Relaxed structures from a DFT study of these cases, among others:
- a bilayer of HfSSe (S-Hf-Se from the bottom) on SnS2 in AbC AcB stacking; sites lettered from the bottom, anions in capitals, strained to a common lattice
- a bilayer of HfSSe (S-Hf-Se from the bottom) on SnS2 in AbC BaC stacking; sites lettered from the bottom, anions in capitals, strained to a common lattice
- a bilayer of HfSSe (S-Hf-Se from the bottom) on SnS2 midway between AbC AcB and AbC BaC stacking; sites lettered from the bottom, anions in capitals, strained to a common lattice
- a bilayer of HfSSe (S-Hf-Se from the bottom) on SnS2 in AbC CbA stacking; sites lettered from the bottom, anions in capitals, strained to a common lattice
- a bilayer of HfSSe (S-Hf-Se from the bottom) on SnS2 sliding from AbC AcB to AbC BaC stacking; sites lettered from the bottom, anions in capitals, strained to a common lattice
- a bilayer of HfSSe (S-Hf-Se from the bottom) on SnS2 with its upper layer shifted 1/6 of the cell's long diagonal from AbC CbA stacking; sites lettered from the bottom, anions in capitals, strained to a common lattice
- a bilayer of HfSSe (S-Hf-Se from the bottom) on SnS2 with its upper layer shifted 5/12 of the cell's long diagonal from AbC CbA stacking; sites lettered from the bottom, anions in capitals, strained to a common lattice
- a bilayer of HfSSe (S-Hf-Se from the bottom) on SnS2 with its upper layer shifted 7/12 of the cell's long diagonal from AbC CbA stacking; sites lettered from the bottom, anions in capitals, strained to a common lattice

They can include metastable forms, forms that only their symmetry keeps from distorting, and reference structures, such as a clean host or a free molecule. Many lattices were held, and may come from another functional.

A free-standing sheet (1 Hf, 3 S, 1 Se and 1 Sn atoms), relaxed in r2SCAN+rVV10:
6
Lattice="3.1791 -1.8354 0 3.1791 1.8354 0 0 0 24" pbc="T T F"
S 0 0 7.194
Sn 2.119 0 8.656
S 4.239 0 10.119
S 4.239 0 13.798
Hf 2.119 0 15.192
Se 0 0 16.805

A free-standing sheet (1 Hf, 3 S, 1 Se and 1 Sn atoms), relaxed in r2SCAN+rVV10 with the layers' lateral shift held:
6
Lattice="3.1791 -1.8354 0 3.1791 1.8354 0 0 0 24" pbc="T T F"
S 0.005 0 7.322
Sn 2.122 0 8.784
S 4.231 0 10.247
S 5.301 0 13.67
Hf 3.177 0 15.064
Se 1.059 0 16.678

A free-standing sheet (1 Hf, 3 S, 1 Se and 1 Sn atoms), relaxed in r2SCAN+rVV10:
6
Lattice="3.1791 -1.8354 0 3.1791 1.8354 0 0 0 24" pbc="T T F"
S 0 0 7.476
Sn 2.119 0 8.938
S 4.239 0 10.4
S 0 0 13.516
Hf 4.239 0 14.91
Se 2.119 0 16.524

A free-standing sheet (1 Hf, 3 S, 1 Se and 1 Sn atoms), relaxed in r2SCAN+rVV10 with the layers' lateral shift held:
6
Lattice="3.1791 -1.8354 0 3.1791 1.8354 0 0 0 24" pbc="T T F"
S 6.355 0 7.452
Sn 2.118 0 8.914
S 4.243 0 10.377
S 0.529 0 13.54
Hf 4.77 0 14.934
Se 2.649 0 16.547

A free-standing sheet (1 Hf, 3 S, 1 Se and 1 Sn atoms), relaxed in r2SCAN+rVV10 with the layers' lateral shift held:
6
Lattice="3.1791 -1.8354 0 3.1791 1.8354 0 0 0 24" pbc="T T F"
S 6.357 0 7.443
Sn 2.119 0 8.905
S 4.241 0 10.368
S 1.06 0 13.549
Hf 5.299 0 14.943
Se 3.178 0 16.557

A free-standing sheet (1 Hf, 3 S, 1 Se and 1 Sn atoms), relaxed in r2SCAN+rVV10 with the layers' lateral shift held:
6
Lattice="3.1791 -1.8354 0 3.1791 1.8354 0 0 0 24" pbc="T T F"
S 0.001 0 7.478
Sn 2.12 0 8.94
S 4.237 0 10.402
S 1.591 0 13.514
Hf 5.828 0 14.908
Se 3.708 0 16.522

A free-standing sheet (1 Hf, 3 S, 1 Se and 1 Sn atoms), relaxed in r2SCAN+rVV10:
6
Lattice="3.1791 -1.8354 0 3.1791 1.8354 0 0 0 24" pbc="T T F"
S 0 0 7.51
Sn 2.119 0 8.972
S 4.239 0 10.434
S 2.119 0 13.482
Hf 0 0 14.876
Se 4.239 0 16.49

A free-standing sheet (1 Hf, 3 S, 1 Se and 1 Sn atoms), relaxed in r2SCAN+rVV10 with the layers' lateral shift held:
6
Lattice="3.1791 -1.8354 0 3.1791 1.8354 0 0 0 24" pbc="T T F"
S 6.354 0 7.329
Sn 2.117 0 8.791
S 4.246 0 10.254
S 3.176 0 13.663
Hf 1.062 0 15.057
Se 5.3 0 16.67

A free-standing sheet (1 Hf, 3 S, 1 Se and 1 Sn atoms), relaxed in rev-vdW-DF2:
6
Lattice="3.183 -1.8377 0 3.183 1.8377 0 0 0 24" pbc="T T F"
S 0 0 7.21
Sn 2.122 0 8.698
S 4.244 0 10.187
S 4.244 0 13.756
Hf 2.122 0 15.156
Se 0 0 16.788

A free-standing sheet (1 Hf, 3 S, 1 Se and 1 Sn atoms), relaxed in rev-vdW-DF2 with the layers' lateral shift held:
6
Lattice="3.183 -1.8377 0 3.183 1.8377 0 0 0 24" pbc="T T F"
S 0.006 0 7.326
Sn 2.125 0 8.813
S 4.235 0 10.303
S 5.308 0 13.64
Hf 3.18 0 15.04
Se 1.061 0 16.672

A free-standing sheet (1 Hf, 3 S, 1 Se and 1 Sn atoms), relaxed in rev-vdW-DF2:
6
Lattice="3.183 -1.8377 0 3.183 1.8377 0 0 0 24" pbc="T T F"
S 0 0 7.479
Sn 2.122 0 8.966
S 4.244 0 10.455
S 0 0 13.487
Hf 4.244 0 14.887
Se 2.122 0 16.52

A free-standing sheet (1 Hf, 3 S, 1 Se and 1 Sn atoms), relaxed in rev-vdW-DF2 with the layers' lateral shift held:
6
Lattice="3.183 -1.8377 0 3.183 1.8377 0 0 0 24" pbc="T T F"
S 6.363 0 7.458
Sn 2.12 0 8.945
S 4.249 0 10.434
S 0.529 0 13.508
Hf 4.776 0 14.908
Se 2.652 0 16.541

A free-standing sheet (1 Hf, 3 S, 1 Se and 1 Sn atoms), relaxed in rev-vdW-DF2 with the layers' lateral shift held:
6
Lattice="3.183 -1.8377 0 3.183 1.8377 0 0 0 24" pbc="T T F"
S 6.364 0 7.449
Sn 2.121 0 8.935
S 4.247 0 10.424
S 1.061 0 13.518
Hf 5.306 0 14.918
Se 3.182 0 16.55

A free-standing sheet (1 Hf, 3 S, 1 Se and 1 Sn atoms), relaxed in rev-vdW-DF2 with the layers' lateral shift held:
6
Lattice="3.183 -1.8377 0 3.183 1.8377 0 0 0 24" pbc="T T F"
S 0.001 0 7.482
Sn 2.123 0 8.968
S 4.242 0 10.457
S 1.593 0 13.484
Hf 5.836 0 14.885
Se 3.712 0 16.518

A free-standing sheet (1 Hf, 3 S, 1 Se and 1 Sn atoms), relaxed in rev-vdW-DF2:
6
Lattice="3.183 -1.8377 0 3.183 1.8377 0 0 0 24" pbc="T T F"
S 0 0 7.517
Sn 2.122 0 9.003
S 4.244 0 10.492
S 2.122 0 13.449
Hf 0 0 14.85
Se 4.244 0 16.483

A free-standing sheet (1 Hf, 3 S, 1 Se and 1 Sn atoms), relaxed in rev-vdW-DF2 with the layers' lateral shift held:
6
Lattice="3.183 -1.8377 0 3.183 1.8377 0 0 0 24" pbc="T T F"
S 6.361 0 7.333
Sn 2.119 0 8.82
S 4.252 0 10.309
S 3.18 0 13.634
Hf 1.063 0 15.034
Se 5.306 0 16.666

A free-standing sheet (1 Hf, 3 S, 1 Se and 1 Sn atoms), relaxed in optB86b-vdW:
6
Lattice="3.1778 -1.8347 0 3.1778 1.8347 0 0 0 24" pbc="T T F"
S 0 0 7.207
Sn 2.119 0 8.695
S 4.237 0 10.184
S 4.237 0 13.755
Hf 2.119 0 15.157
Se 0 0 16.792

A free-standing sheet (1 Hf, 3 S, 1 Se and 1 Sn atoms), relaxed in optB86b-vdW with the layers' lateral shift held:
6
Lattice="3.1778 -1.8347 0 3.1778 1.8347 0 0 0 24" pbc="T T F"
S 0.006 0 7.323
Sn 2.122 0 8.81
S 4.228 0 10.3
S 5.3 0 13.639
Hf 3.175 0 15.042
Se 1.059 0 16.676

A free-standing sheet (1 Hf, 3 S, 1 Se and 1 Sn atoms), relaxed in optB86b-vdW:
6
Lattice="3.1778 -1.8347 0 3.1778 1.8347 0 0 0 24" pbc="T T F"
S 0 0 7.474
Sn 2.119 0 8.962
S 4.237 0 10.45
S 0 0 13.488
Hf 4.237 0 14.891
Se 2.119 0 16.525

A free-standing sheet (1 Hf, 3 S, 1 Se and 1 Sn atoms), relaxed in optB86b-vdW with the layers' lateral shift held:
6
Lattice="3.1778 -1.8347 0 3.1778 1.8347 0 0 0 24" pbc="T T F"
S 6.352 0 7.451
Sn 2.117 0 8.939
S 4.242 0 10.428
S 0.528 0 13.51
Hf 4.768 0 14.914
Se 2.648 0 16.548

A free-standing sheet (1 Hf, 3 S, 1 Se and 1 Sn atoms), relaxed in optB86b-vdW with the layers' lateral shift held:
6
Lattice="3.1778 -1.8347 0 3.1778 1.8347 0 0 0 24" pbc="T T F"
S 6.354 0 7.442
Sn 2.118 0 8.929
S 4.24 0 10.418
S 1.059 0 13.52
Hf 5.297 0 14.923
Se 3.177 0 16.558

A free-standing sheet (1 Hf, 3 S, 1 Se and 1 Sn atoms), relaxed in optB86b-vdW with the layers' lateral shift held:
6
Lattice="3.1778 -1.8347 0 3.1778 1.8347 0 0 0 24" pbc="T T F"
S 0.001 0 7.476
Sn 2.119 0 8.963
S 4.235 0 10.452
S 1.59 0 13.486
Hf 5.826 0 14.89
Se 3.706 0 16.524

A free-standing sheet (1 Hf, 3 S, 1 Se and 1 Sn atoms), relaxed in optB86b-vdW:
6
Lattice="3.1778 -1.8347 0 3.1778 1.8347 0 0 0 24" pbc="T T F"
S 0 0 7.51
Sn 2.119 0 8.996
S 4.237 0 10.485
S 2.119 0 13.452
Hf 0 0 14.856
Se 4.237 0 16.491

A free-standing sheet (1 Hf, 3 S, 1 Se and 1 Sn atoms), relaxed in optB86b-vdW with the layers' lateral shift held:
6
Lattice="3.1778 -1.8347 0 3.1778 1.8347 0 0 0 24" pbc="T T F"
S 6.351 0 7.329
Sn 2.116 0 8.817
S 4.245 0 10.306
S 3.174 0 13.633
Hf 1.062 0 15.036
Se 5.298 0 16.67

A free-standing sheet (1 Hf, 3 S, 1 Se and 1 Sn atoms), relaxed in LDA:
6
Lattice="3.134 -1.8094 0 3.134 1.8094 0 0 0 24" pbc="T T F"
S 0 0 7.281
Sn 2.089 0 8.752
S 4.179 0 10.226
S 4.179 0 13.711
Hf 2.089 0 15.1
Se 0 0 16.717

A free-standing sheet (1 Hf, 3 S, 1 Se and 1 Sn atoms), relaxed in LDA with the layers' lateral shift held:
6
Lattice="3.134 -1.8094 0 3.134 1.8094 0 0 0 24" pbc="T T F"
S 0.005 0 7.406
Sn 2.092 0 8.877
S 4.171 0 10.351
S 5.226 0 13.586
Hf 3.131 0 14.976
Se 1.045 0 16.593

A free-standing sheet (1 Hf, 3 S, 1 Se and 1 Sn atoms), relaxed in LDA:
6
Lattice="3.134 -1.8094 0 3.134 1.8094 0 0 0 24" pbc="T T F"
S 0 0 7.565
Sn 2.089 0 9.036
S 4.179 0 10.51
S 0 0 13.426
Hf 4.179 0 14.817
Se 2.089 0 16.434

A free-standing sheet (1 Hf, 3 S, 1 Se and 1 Sn atoms), relaxed in LDA with the layers' lateral shift held:
6
Lattice="3.134 -1.8094 0 3.134 1.8094 0 0 0 24" pbc="T T F"
S 6.265 0 7.544
Sn 2.088 0 9.014
S 4.183 0 10.489
S 0.521 0 13.447
Hf 4.704 0 14.838
Se 2.61 0 16.455

A free-standing sheet (1 Hf, 3 S, 1 Se and 1 Sn atoms), relaxed in LDA with the layers' lateral shift held:
6
Lattice="3.134 -1.8094 0 3.134 1.8094 0 0 0 24" pbc="T T F"
S 6.266 0 7.539
Sn 2.089 0 9.009
S 4.181 0 10.484
S 1.045 0 13.452
Hf 5.225 0 14.843
Se 3.132 0 16.46

A free-standing sheet (1 Hf, 3 S, 1 Se and 1 Sn atoms), relaxed in LDA with the layers' lateral shift held:
6
Lattice="3.134 -1.8094 0 3.134 1.8094 0 0 0 24" pbc="T T F"
S 0.001 0 7.581
Sn 2.09 0 9.051
S 4.177 0 10.526
S 1.568 0 13.41
Hf 5.746 0 14.801
Se 3.655 0 16.419

A free-standing sheet (1 Hf, 3 S, 1 Se and 1 Sn atoms), relaxed in LDA:
6
Lattice="3.134 -1.8094 0 3.134 1.8094 0 0 0 24" pbc="T T F"
S 0 0 7.618
Sn 2.089 0 9.088
S 4.179 0 10.562
S 2.089 0 13.372
Hf 0 0 14.765
Se 4.179 0 16.382

A free-standing sheet (1 Hf, 3 S, 1 Se and 1 Sn atoms), relaxed in LDA with the layers' lateral shift held:
6
Lattice="3.134 -1.8094 0 3.134 1.8094 0 0 0 24" pbc="T T F"
S 6.264 0 7.418
Sn 2.087 0 8.889
S 4.185 0 10.363
S 3.132 0 13.574
Hf 1.047 0 14.964
Se 5.224 0 16.581

A free-standing sheet (1 Hf, 3 S, 1 Se and 1 Sn atoms), relaxed in r2SCAN+rVV10 with the layers' lateral shift held:
6
Lattice="3.1791 -1.8354 0 3.1791 1.8354 0 0 0 24" pbc="T T F"
S 3.178 1.83 7.397
Sn 2.119 -0.002 8.859
S 4.24 0.008 10.322
S 1.06 0.455 13.596
Hf 5.299 0.46 14.989
Se 3.178 0.461 16.603
